{"formula": "m-hafnium(IV) oxide", "case": "defect pair of a N dopant on an O site and F in an interstitial position, charge -1, spin 1/2, on the O site with 3 Hf at a mean 2.08 Å, about C1 symmetry, nucleus: O with 4 Hf at 2.12 to 2.29 Å, 2.65 Å from the atom with the most spin", "xc": "r2SCAN on HSE06 geometries", "remark": "this charge is never the stable one", "quadrupolar coupling constant χ of oxygen-17 [MHz]": -0.84, "atomic spin population (Voronoi partitioning) [electrons]": 0.023}
{"formula": "α-quartz SiO2", "sg": "P3221", "case": "interstitial Ag, charge +2, spin 1/2, about C2 symmetry, nucleus: O with 2 Si at 1.69 Å and 1 Ag at 2.06 Å, 2.06 Å from the atom with the most spin, mean of 2 alike", "xc": "r2SCAN on HSE06 geometries", "quadrupolar coupling constant χ of oxygen-17 [MHz]": 5.99, "atomic spin population (Voronoi partitioning) [electrons]": 0.128}
{"formula": "zircon-type hafnium(IV) silicate", "case": "Al dopant on a Si site, charge +1, spin 1, about C2 symmetry, nucleus: O with 1 Si at 1.63 Å and 2 Hf at 2.13 to 2.27 Å, 2.77 Å from the atom with the most spin, mean of 2 alike", "xc": "r2SCAN on HSE06 geometries", "remark": "a lower, rearranged state exists", "quadrupolar coupling constant χ of oxygen-17 [MHz]": -2.24, "atomic spin population (Voronoi partitioning) [electrons]": 0.049}
{"formula": "hafnium zirconate", "sg": "Pc", "case": "Cu dopant on a Hf site, polar orthorhombic phase, Hf and Zr in alternate (001) planes, charge +1, spin 2, about C1 symmetry, nucleus: O with 2 Zr at 2.11 to 2.23 Å, 1 Hf at 2.21 Å and 1 Cu at 2.22 Å, 2.22 Å from the atom with the most spin", "xc": "r2SCAN on HSE06 geometries", "remark": "this charge is never the stable one; a lower, rearranged state exists", "quadrupolar coupling constant χ of oxygen-17 [MHz]": -1.82, "atomic spin population (Voronoi partitioning) [electrons]": 0.104}
{"formula": "zincite (zinc monoxide)", "case": "vanadium dopant on a Zn site, charge +2, spin 1/2, about Cs symmetry, nucleus: O with 1 V at 1.82 Å and 3 Zn at 2.10 Å, 1.82 Å from the atom with the most spin", "xc": "r2SCAN on HSE06 geometries", "quadrupolar coupling constant χ of oxygen-17 [MHz]": 1.28, "atomic spin population (Voronoi partitioning) [electrons]": 0.016}
{"formula": "beta-gallium sesquioxide", "case": "Cr dopant on a Ga site, charge +2, spin 1/2, on the Ga site with 4 O at a mean 1.84 Å, about Cs symmetry, nucleus: O with 1 Cr at 1.71 Å and 2 Ga at 1.92 to 2.13 Å, 1.71 Å from the atom with the most spin, mean of 2 alike", "xc": "DD-PBE0 on HSE06 geometries", "remark": "the sign means little, as η is near 1", "quadrupolar coupling constant χ of oxygen-17 [MHz]": 3.08}
{"formula": "rutile SnO2", "sg": "P42/mnm", "case": "Fe on Sn's site, charge +1, spin 3/2, about D2h symmetry, nucleus: O with 1 Fe at 1.93 Å and 2 Sn at 2.12 Å, 1.93 Å from the atom with the most spin, mean of 2 alike", "xc": "PBEsol on HSE06 geometries", "remark": "the ground state is unsure; the sign means little, as η is near 1", "quadrupolar coupling constant χ of oxygen-17 [MHz]": 7.04}
{"formula": "corundum (aluminum(III) oxide)", "case": "N in an interstitial position, charge +1, spin 1, about C1 symmetry, nucleus: O with 4 Al at 1.89 to 1.99 Å, 2.47 Å from the atom with the most spin", "xc": "r2SCAN on HSE06 geometries", "remark": "a lower, rearranged state exists; the ground state is unsure", "quadrupolar coupling constant χ of oxygen-17 [MHz]": 2.46, "atomic spin population (Voronoi partitioning) [electrons]": 0.040}
{"formula": "InGaZnO4", "sg": "P2/m", "case": "P on O's site, Ga and Zn ordered in rows, charge +2, spin 1/2, on the O site with 2 Ga and 2 Zn at a mean 2.03 Å, about C1 symmetry, nucleus: O with 1 Ga at 1.97 Å and 3 In at 2.18 to 2.38 Å, 2.73 Å from the atom with the most spin", "xc": "r2SCAN on HSE06 geometries", "remark": "this charge is never the stable one", "quadrupolar coupling constant χ of oxygen-17 [MHz]": -1.73, "atomic spin population (Voronoi partitioning) [electrons]": 0.054}
{"formula": "anatase titanium(IV) oxide", "case": "Ge dopant on a Ti site, charge +1, spin 1/2, about Cs symmetry, nucleus: O with 1 Ge at 1.88 Å and 2 Ti at 1.93 to 2.04 Å, 2.64 Å from the atom with the most spin, mean of 2 alike", "xc": "r2SCAN on HSE06 geometries", "quadrupolar coupling constant χ of oxygen-17 [MHz]": -3.53, "atomic spin population (Voronoi partitioning) [electrons]": 0.054}
{"formula": "rutile germanium(IV) oxide", "sg": "P42/mnm", "case": "Al dopant on a Ge site, charge 0, spin 1/2, about Cs symmetry, nucleus: O with 3 Ge at 1.87 to 1.93 Å, 2.65 Å from the atom with the most spin, mean of 2 alike", "xc": "r2SCAN on HSE06 geometries", "quadrupolar coupling constant χ of oxygen-17 [MHz]": 7.28, "atomic spin population (Voronoi partitioning) [electrons]": 0.025}
{"formula": "c-diindium trioxide", "case": "defect pair of a F dopant on an O site and F in an interstitial position, charge +1, spin 1/2, about C1 symmetry, nucleus: O with 4 In at 2.21 to 2.26 Å and 1 O at 2.46 Å, 2.46 Å from the atom with the most spin", "xc": "r2SCAN on HSE06 geometries", "quadrupolar coupling constant χ of oxygen-17 [MHz]": -6.05, "atomic spin population (Voronoi partitioning) [electrons]": 0.330}
{"formula": "monoclinic zirconium(IV) oxide", "case": "C in an interstitial position, charge +1, spin 1/2, about C1 symmetry, nucleus: O with 3 Zr at 2.02 to 2.13 Å, 2.56 Å from the atom with the most spin", "xc": "PBEsol on HSE06 geometries", "remark": "this charge is never the stable one; the sign means little, as η is near 1", "quadrupolar coupling constant χ of oxygen-17 [MHz]": -0.67}